1. atomic N adsorbed on hydroxylated monoclinic ZrO2(001), with 7.5 bridging OH per nm², coverage of 0.93 × 10¹⁴ cm⁻²: ωB97M-V//r2SCAN+rVV10 (remark: not checked against measurements; a bond of the surface opens) adsorption energy (negative if bound) -1.51 eV, adsorption energy (against half a free N2 molecule) 3.50 eV
2. CH3CHNCH3 adsorbed on Co/Si-terminated CoSi2(110): RPBE//rev-vdW-DF2 (remark: the same calculation in rev-vdW-DF2 missed its lab check) adsorption energy (negative if bound) -0.61 eV, formation energy (against CH4(g), NH3(g) and H2(g)) 3.20 eV
3. aniline adsorbed on chlorinated α-Al2O3(0001), with 5.1 terminal Cl and 5.1 bridging OH per nm², not dissociated, surface concentration 0.73E14 cm-2: r2SCAN+rVV10 (remark: not checked against measurements; distant slab atoms move, so it may depend on the cell's size; at best metastable, as a reacted form is lower in r2SCAN+rVV10) adsorption energy (negative if bound) -0.87 eV
4. MeNH2 adsorbed on bare monoclinic HfO2(-111), not dissociated, surface concentration 0.76E14 cm-2: RPA@PBEsol//r2SCAN+rVV10 (remark: not checked against measurements) adsorption energy (negative if bound) -1.47 eV
5. AlCl3 adsorbed on Al-terminated γ-TiAl(110) precovered with 8.8 Cl per nm², 1.37 nm² cell: optB88-vdW//rev-vdW-DF2 (remark: the same calculation in rev-vdW-DF2 missed its lab check on clean surfaces; the surface itself rearranges; the layer rearranges into a higher form than its reference, and a lower one may exist; an adsorbed state may be short-lived; the layer has a lower arrangement that the search missed; the search may have missed a lower arrangement of the layer; may include a further rebuilding of the surface; the layer is metastable) adsorption energy (negative if bound) -0.61 eV, change in adsorption energy from the clean surface (positive if weaker) 1.39 eV
6. atomic I coadsorbed with a pre-existing N(CH3)2 adlayer (3.9 nm⁻²) on Si-terminated NbSi2(10-12), simulation cell of 1.53 nm² in the surface plane: optB88-vdW//rev-vdW-DF2 (remark: the same calculation in rev-vdW-DF2 missed its lab check on clean surfaces) adsorption energy (negative if bound) -2.48 eV, change in adsorption energy from the clean surface (positive if weaker) 0.29 eV
7. Si2H6 on Si-terminated tetragonal WSi2(112) with 6.4 preadsorbed Br atoms per nm², simulation cell of 1.24 nm² in the surface plane: RPBE//rev-vdW-DF2 (remark: the same calculation in rev-vdW-DF2 missed its lab check on clean surfaces; the surface itself rearranges; the layer has a lower arrangement that the search missed) adsorption energy (negative if bound) 0.32 eV, change in adsorption energy from the clean surface (positive if weaker) 0.12 eV
8. Zr(NEtMe)4 adsorbed on fluorinated bixbyite Y2O3(111), with 3.1 bridging F per nm², not dissociated, surface concentration 0.52E14 cm-2: r2SCAN+rVV10 (remark: not checked against measurements) adsorption energy (negative if bound) -2.44 eV
9. InMe3 adsorbed on Si(111), with one F on each top Si atom, not dissociated, surface concentration 0.87E14 cm-2: HSE06-D3//r2SCAN+rVV10 (remark: not checked against measurements; an idealized termination) adsorption energy (negative if bound) -0.42 eV
10. Zr(NMe2)4 adsorbed on bare TiN(111), ending in Ti, not dissociated, surface concentration 0.68E14 cm-2: r2SCAN+rVV10 (remark: this method missed its lab check; the slab's magnetism is unchecked; the slab's magnetism is probably much exaggerated; at best metastable, as a reacted form is lower in r2SCAN+rVV10) adsorption energy (negative if bound) -3.54 eV
11. SiH2(NEt2)2 adsorbed on bare β-Si3N4(0001), not dissociated, surface concentration 0.67E14 cm-2: RPBE-D3//r2SCAN+rVV10 (remark: not checked against measurements; partly dissociated, with a bond stretched by over 18%; the surface is metastable, as it has a lower form; at best metastable, as a reacted form is lower in r2SCAN+rVV10) adsorption energy (negative if bound) -3.96 eV
12. atomic I adsorbed on Si-terminated MnP-type RhSi(011) (axes b < a < c) precovered with 8.8 Cl per nm², 1.58 nm² cell: optB88-vdW//rev-vdW-DF2 (remark: the same calculation in rev-vdW-DF2 missed its lab check on clean surfaces) adsorption energy (negative if bound) -2.03 eV, change in adsorption energy from the clean surface (positive if weaker) 0.51 eV
13. O2 on the As-dimer-terminated GaAs(100)-(2×2) surface with one H on each dimer, not dissociated, surface concentration 0.78E14 cm-2: ωB97M-V//r2SCAN+rVV10 (remark: not checked against measurements; a bond of the surface opens) adsorption energy (negative if bound) -1.40 eV
14. DEZ precursor on the otherwise clean ZrN(100) surface, not dissociated, surface concentration 0.73E14 cm-2: vdW-DF2 (remark: the same calculation in r2SCAN+rVV10 missed its lab check) adsorption energy (negative if bound) -0.85 eV
15. AlI adsorbed on the Al-terminated Al3Ta(110) surface precovered with 17.2 Al atoms/nm², simulation cell of 1.4 nm² in the surface plane: optB88-vdW//rev-vdW-DF2 (remark: the same calculation in rev-vdW-DF2 missed its lab check on clean surfaces) adsorption energy (negative if bound) -1.66 eV
16. Zn(C2H5)2 adsorbed on Ru(0001) precovered with 3.1 Me-amd per nm², 1.59 nm² cell, Me-amd: N,N'-dimethylacetamidinate: rev-vdW-DF2 (remark: this method missed its lab check on clean surfaces) adsorption energy (negative if bound) -0.72 eV
17. iPrOH adsorbed on a free monolayer of WS2, not dissociated, surface concentration 0.72E14 cm-2: RPBE-D3//r2SCAN+rVV10 (remark: not checked against measurements) adsorption energy (negative if bound) -0.36 eV
18. hexafluorobutadiene adsorbed on α-cristobalite SiO2(101) with 4.9 F per nm², not dissociated, surface concentration 0.61E14 cm-2: RPBE-D3//r2SCAN+rVV10 (remark: not checked against measurements) adsorption energy (negative if bound) -0.29 eV
19. N2H4 adsorbed on fluorinated bixbyite In2O3(111), with 3.4 bridging F per nm², coverage 0.56 per nm², intact: HSE06-D3//r2SCAN+rVV10 (remark: not checked against measurements) adsorption energy (negative if bound) -1.62 eV
20. Al(CH3)3 adsorbed on Rh(111) precovered with 1.3 acac per nm², 1.57 nm² cell, acac: acetylacetonate: rev-vdW-DF2 (remark: this method missed its lab check on clean surfaces) adsorption energy (negative if bound) -2.16 eV
21. N2H4 adsorbate on Ir(111) precovered with ethylcyclopentadienyl at an areal density of 1.9 nm⁻², simulation cell of 1.61 nm² in the surface plane: RPBE//rev-vdW-DF2 (remark: the same calculation in rev-vdW-DF2 missed its lab check on clean surfaces) adsorption energy (negative if bound) -0.52 eV
22. H2 adsorbed on the Si-terminated Mo3Si(110) surface precovered with 14.8 Si atoms/nm², simulation cell of 1.35 nm² in the surface plane: optB88-vdW//rev-vdW-DF2 (remark: the same calculation in rev-vdW-DF2 missed its lab check on clean surfaces; the layer has a lower arrangement that the search missed) adsorption energy (negative if bound) -0.09 eV
23. AsH3 on hydroxylated wurtzite-phase ZnO(0001) carrying 5.6 μ-OH groups per nm², not dissociated, surface concentration 0.92E14 cm-2: HSE06-D3//r2SCAN+rVV10 (remark: not checked against measurements; the slab has an unscreened polarization field) adsorption energy (negative if bound) -0.47 eV
24. ClF3 adsorbed on GaN(0001), with NH2 on three in four of the top Ga atoms and NH3 on the rest, coverage 0.95 per nm², intact: r2SCAN+rVV10 (remark: not checked against measurements; the slab has an unscreened polarization field; at best metastable, as a reacted form is lower in r2SCAN+rVV10) adsorption energy (negative if bound) -0.99 eV